Calculated properties

zinc-blende InP (space group F-43m), P on In's site next to P on In's site, charge -2 by DFT-r2SCAN (remark: such values missed their lab check, which had only other elements; one k-point can split like atoms by about 0.3 eV) => initial-state In 3d core-level binding energy shift relative to the pristine crystal for an atom 3.7 Å from the defect center -0.50 eV, initial-state In 3d core-level binding energy shift relative to the pristine crystal for an atom 3.8 Å from the defect center -0.06 eV, initial-state In 3d core-level binding energy shift relative to the pristine crystal for an atom 3.9 Å from the defect center -0.61 eV, initial-state P 2p core-level binding energy shift relative to the pristine crystal for an atom 4.0 Å from the defect center -0.93 eV, initial-state P 2p core-level binding energy shift relative to the pristine crystal for an atom 4.1 Å from the defect center -0.90 eV, mean initial-state In 3d binding energy shift from the pristine crystal for 2 atoms at 4.8 Å from the defect centre, 3rd highest in value of 3 inequivalent sets there -0.36 eV
monoclinic hafnium dioxide (space group P2_1/c), Se_O, charge -1, spin 1/2, on the O site with 3 Hf at a mean 2.08 Å, about C1 symmetry, nucleus: Hf with 6 O at 2.13 to 2.25 Å and 1 Se at 2.47 Å, with the most spin by r²SCAN on HSE06 geometries => net spin within the atom's Voronoi cell 0.309 electrons
gaseous In(dmp), name: (3-dimethylaminopropyl)indium by binary-encounter-Bethe (BEB) theory on Hartree-Fock orbitals with an ωB97M-V threshold (remark: this method missed its lab check) => maximum total electron-impact ionization cross section 20.0 Å²
rhombohedral aluminum trifluoride, Ir_Al by DD-RSH-CAM (remark: this charge state isn't settled) => nearest-neighbour distance d_NN of Ir (neighbour: F), charge +4 1.78 Å, off-center distance of the Ir dopant, charge state +4 0.00 Å, nearest-neighbour distance d_NN of Ir (neighbour: F), charge +3 1.78 Å, off-center distance of the Ir dopant, charge state +3 0.00 Å, nearest-neighbour distance d_NN of Ir (neighbour: F), charge +2 1.80 Å, off-center distance of the Ir dopant, charge state +2 0.00 Å
Ta diffusion in bulk bcc Mo by DFT-r2SCAN (remark: this method missed its lab check) => migration barrier of the Ta_Mo–V_Mo complex 1.42 eV
amorphous In-Zn mixed oxide with a molar In-to-Zn ratio of 1:1, O atom (bonded to 3 In; 3.48 Å from the defect) at interstitial H (charge +1; as a hydroxyl; nearest metals In at 2.6 Å, In at 2.7 Å, In at 2.8 Å, Zn at 3.0 Å and In at 3.1 Å) by LAK on r²SCAN geometries (remark: such values missed their lab check; a learned potential made the glass) => ¹⁷O C_Q 2.25 MHz
CuAl2 (space group I4/mcm), randomly placed Mg atoms on Al sites, 6.2 per 100 lattice sites, or 9% of the Al sites, atoms at rest, averaged over directions by PBEsol + Kubo-Greenwood => residual electrical resistivity 11.2 μΩ-cm, ratio of residual resistivity ρ_0 to defect content 1.8 μΩ cm per % of sites
N2O adsorbed on Ru(0001) precovered with 9.8 O per nm², 1.02 nm² cell by RPBE//rev-vdW-DF2 (remark: the same calculation in rev-vdW-DF2 missed its lab check on clean surfaces; an adsorbed state may be short-lived) => coverage-induced change in adsorption energy from the clean surface (positive if weaker) 0.13 eV
gaseous InMe2(nBu), name: butyldimethylindium by G0W0@ωB97X-D3(BJ)//ωB97X-D3(BJ) (remark: not checked against measurements) => vertical ionization energy from occupied level 8 (counted from the HOMO, degenerate levels as one) 14.4 eV, vertical ionization energy from occupied level 9 (counted from the HOMO, degenerate levels as one) 14.7 eV, vertical ionization energy from occupied level 10 (counted from the HOMO, degenerate levels as one) 16.0 eV, vertical ionization energy from occupied level 11 (counted from the HOMO, degenerate levels as one) 19.0 eV, vertical ionization energy from occupied level 12 (counted from the HOMO, degenerate levels as one) 20.3 eV, vertical ionization energy from occupied level 13 (counted from the HOMO, degenerate levels as one) 21.3 eV
reaction NiCp(NO)* → Ni(cyclo[CCHCHCHCH])(NO)* + H* on Ni/Si-terminated NiSi(111) precovered with 5.2 CH3 per nm², 1.16 nm² of surface per periodic cell by optB88-vdW//rev-vdW-DF2 (remark: the same calculation in rev-vdW-DF2 missed its lab check on clean surfaces' barriers; the layer rearranges into a higher form than its reference, and a lower one may exist; an adsorbed state may be short-lived; the barrier may be too high, as the path starts above the reactants' lowest state) => forward barrier E_a,fwd, referenced to the adsorbed reactant 1.89 eV
amorphous Ga-Zn mixed oxide with a molar Ga-to-Zn ratio of 5:1, O atom (bonded to 2 Ga and 1 Zn; 3.90 Å from the defect) at interstitial H (charge -1; as a hydroxyl; nearest metals Ga at 2.5 Å, Zn at 2.6 Å, Ga at 2.7 Å, Zn at 2.8 Å and Ga at 3.0 Å) by HSE06 on r²SCAN geometries (remark: such values missed their lab check; a learned potential made the glass; metals trap two of the electrons) => ¹⁷O C_Q 5.96 MHz
gaseous BF2Br, name: bromodifluoroborane by binary-encounter-Bethe (BEB) theory on G0W0 levels//ωB97X-D3(BJ) (remark: not checked against measurements) => ionization rate constant K_iz for Maxwellian electrons at T_e = 2 eV 9.1e-17 m³/s, ionization rate constant K_iz for Maxwellian electrons at T_e = 3 eV 9.4e-16 m³/s, ionization rate constant K_iz for Maxwellian electrons at T_e = 5 eV 7.3e-15 m³/s, ionization rate constant K_iz for Maxwellian electrons at T_e = 10 eV 4.4e-14 m³/s
wurtzite GaN (space group P63mc), Be on Ga's site next to interstitial F, charge 0, C1 symmetry, local vibrational mode: the 3rd highest of 5, in a phonon gap by DFT-r2SCAN => fraction of the mode's kinetic energy localized on the defect's Be atom 0.39, modal KE fraction (N neighbour, 1.72 Å from defect Be) 0.20, modal KE fraction (N neighbour, 1.80 Å from defect Be) 0.18, modal KE fraction (N neighbour, 1.74 Å from defect Be) 0.04, polar angle θ of the displacement relative to c (defect Be) 90 °
amorphous In-Ga mixed oxide with a molar In-to-Ga ratio of 2:1, O atom (bonded to 1 In and 2 Ga; to 2 In and 2 Ga without the defect; 2.00 Å from the defect) at interstitial H (charge +1; as a hydroxyl; nearest metals In at 2.5 Å, Ga at 2.6 Å, In at 2.6 Å, Ga at 2.8 Å and In at 2.8 Å) by HSE06 on r²SCAN geometries (remark: such values missed their lab check; a learned potential made the glass) => ¹⁷O C_Q 3.47 MHz
aqueous-phase Ge–Ge cleavage reaction of Ge(OH)2F-GeH3 (a cluster model for Ge) with F⁻, microsolvated by 3 extra waters, 1 mol/L etchant, associative route by LC-ωPBE-D3(BJ)/SMD//B3LYP-D4 (remark: this method missed its lab check) => free energy of the pre-reaction complex with respect to the isolated reactants at 25 °C 17.5 kJ/mol, Gibbs free energy of the first transition state (Ge-O bond formation and H transfer) relative to the separated reactants at 25 °C 113.8 kJ/mol, free energy of intermediate 1 (adduct) at 25 °C with respect to the separated reactants 41.6 kJ/mol, free energy of the second transition state (formation of the Ge–F bond) relative to the isolated reactants at 25 °C 118.0 kJ/mol, Gibbs free energy of the second intermediate (adduct) relative to the separated reactants at 25 °C 71.3 kJ/mol, Gibbs free energy of the Ge–Ge-cleavage TS3 relative to the free reactants at 25 °C 164.6 kJ/mol
amorphous indium gallium zinc oxide with an atomic ratio of In:Ga:Zn = 4:1:1, O atom (bonded to 3 In; 3.30 Å from the defect) at interstitial H (charge +1; as a hydroxyl; nearest metals In at 2.4 Å, In at 2.6 Å, In at 2.7 Å, Ga at 2.8 Å and Ga at 2.8 Å) by HSE06 on r²SCAN geometries (remark: such values missed their lab check; a learned potential made the glass; includes a lasting rearrangement of the glass; the sign means little, as η is near 1) => ¹⁷O C_Q 6.10 MHz
Sn–O bond cleavage in Sn(CH3)(OH)2-OSn(OH)2CH3 (tin-oxo photoresist cluster model) by HCl in aqueous solution, 3 additional explicit water molecules, 1 M pre-associated etchant, alternative to the lowest pathway found, incoming group binds to the metal first by PBE0-D3(BJ)/SMD//B3LYP-D4 (remark: this method missed its lab check; the vibrations don't confirm a saddle; the metal has fewer neighbors than in many solids, so may react far more easily than its film; the metal may hold too few waters; ωB97M-V's barriers on metals are below measured ones; forms with a further bridge, which can be much lower, were left out) => Gibbs free energy barrier at 25 °C (largest rise from the reactants or any preceding minimum) 20.0 kJ/mol
bare Al(111) surface, O atom (in H2O; bonded to 2 H, and to Al of the surface) of reacted H2O2 (split into H2O (on Al) and O (on Al)), coverage = 0.91/nm2 by r²SCAN on r²SCAN+rVV10 geometries (remark: other products may be lower) => ground-state QTAIM charge of O -1.36 e, O Bader charge (core-hole state, incl. hole charge) -1.24 e, core-hole-induced increase in the adsorbate's Bader electron count (overestimates CT) 0.75
sapphire (aluminium oxide), Os_Al, charge -2, spin 1/2, about C1 symmetry, nucleus: O with 3 Al at 1.75 to 1.86 Å and 1 Os at 2.28 Å, 2.28 Å from the atom with the most spin by DFT-HSE06 (remark: this charge is never the stable one) => p-projected spin magnetization within the atom's PAW sphere 0.055 electrons
α-cristobalite SiO2(101) with 4.9 Cl per nm², Ga atom (in C2H6Ga; bonded to 2 C, and to Cl of the surface) of reacted GaMe3 (split into C2H6ClGa (with Cl from the slab, with no bond to the surface) and CH3 (on Si)), coverage 0.61 per nm² by r²SCAN ΔSCF on r²SCAN+rVV10 geometries (remark: not checked against measurements; other products may be lower) => Ga 2p3/2 core-level shift (CLS) from gallium coordinated to 3 C in an isolated GaMe3 molecule 0.30 eV, initial-state part of the Ga 2p3/2 shift relative to Ga bonded to 3 C in gaseous GaMe3 1.05 eV, ΔE_FS, final-state Ga 2p3/2 shift relative to Ga with 3 C neighbors in free Ga(CH3)3 -0.75 eV
surface step Hf(CH3)* + H* → Hf* + CH4* on Si-terminated HfSi(210) (axes b < c < a) by RPBE//rev-vdW-DF2 (remark: this method puts whole depositions too far uphill) => reaction energy for separately adsorbed reactants and products 0.30 eV
amorphous In-Ga-Zn oxide (In:Ga:Zn = 1:1:4), Zn atom (bonded to 3 O and 1 H; to 4 O without the defect; 1.71 Å from the defect) at interstitial H (charge -1; as H on metal; nearest metals Zn at 1.6 Å, Zn at 1.7 Å, In at 2.9 Å, In at 2.9 Å and Zn at 3.0 Å) by DFT-r2SCAN (remark: such values missed their lab check; a learned potential made the glass; usually not the lowest form at this charge) => ⁶⁷Zn NQCC (C_Q) -19.8 MHz, asymmetry parameter of the nuclear quadrupole interaction 0.37
gaseous BF3(py), name: trifluoro(pyridine)boron by G0W0@ωB97X-D3(BJ)//ωB97X-D3(BJ) => vertical ionization energy from occupied level 1 (counted from the HOMO, degenerate levels as one) 10.9 eV, vertical ionization energy from occupied level 2 (counted from the HOMO, degenerate levels as one) 11.8 eV, vertical ionization energy from occupied level 3 (counted from the HOMO, degenerate levels as one) 12.7 eV, vertical ionization energy from occupied level 4 (counted from the HOMO, degenerate levels as one) 13.3 eV, vertical ionization energy from occupied level 5 (counted from the HOMO, degenerate levels as one) 13.9 eV, vertical ionization energy from occupied level 6 (counted from the HOMO, degenerate levels as one) 14.4 eV
amorphous Ga-Zn mixed oxide with a molar Ga-to-Zn ratio of 1:1, O atom (bonded to 2 Ga and 2 Zn; 3.74 Å from the defect) at interstitial H (charge -1; as a hydroxyl; nearest metals Ga at 2.5 Å, Zn at 2.6 Å, Zn at 2.8 Å, Zn at 2.8 Å and Ga at 3.1 Å) by DFT-r2SCAN (remark: not checked against measurements; a learned potential made the glass; metals trap two of the electrons; includes a lasting rearrangement of the glass; without the cell's charged background, about 0.2 eV higher per unit of positive charge; with the core hole its sign may differ) => O 1s binding energy shift in the initial-state approximation, relative to the O mean in the pristine film 0.96 eV, initial-state oxygen 1s core-electron binding energy minus that of the same atom without the defect -0.17 eV